Calculated properties

Crystal & System & Functional & Remark & Isotropic Zn-67 hyperfine coupling of the atom with the most spin (charge state +1) [MHz] \\
\hline
O-vacancy defect close to the Al$_2$O$_3$ (amorphous)/ZnO(11$\bar{2}$0) heterointerface & distance from interface 2 into ZnO = 2.4 Å, 4 bonds to Zn & HSE & one site in one model; this method missed its lab check & 198.3 \\